DFT results

- SiC (F-43m), Ni on Si's site at the C core of the Lomer edge dislocation, Burgers vector 1/2⟨110⟩, line along ⟨110⟩, glide plane (001), core structure: 5/7 ring, one defect per 12.3 Å of line: r2SCAN (remark: not checked against measurements; the crystal between the cell's cores is strongly sheared) (+1/0) transition level above the bulk valence band maximum for the defect at the dislocation core 0.83 eV, (0/-1) transition level above the bulk valence band maximum for the defect at the dislocation core 1.04 eV, (-1/-2) transition level above the bulk valence band maximum for the defect at the dislocation core 1.37 eV, charge transition level ε(+2/+1) in the bulk, relative to the VBM 0.03 eV, charge transition level ε(+1/0) in the bulk, relative to the VBM 0.41 eV, charge transition level ε(0/-1) in the bulk, relative to the VBM 0.86 eV
- elemental silicon (Fd-3m, no. 227), Zr on an interstitial site at the Frank sessile partial dislocation of interstitial type, Burgers vector 1/3⟨111⟩, line along ⟨110⟩, fault plane (111), core structure: 5/7 ring, with every atom fourfold, one defect per 15.4 Å of line: HSE06 on r2SCAN geometries (remark: not checked against measurements) charge transition level ε(0/-1) in the bulk, relative to the VBM 1.07 eV